Computed values

Task: estimate the LDA result for HfGe5N8 (space group F-43m, no. 216) (remark: doubtful: it includes the strain energy of another functional's geometry).
Answer: energy relative to the composition-weighted average of Ge3N4 and Hf3N4 in their Fd-3m forms 87.95 meV per atom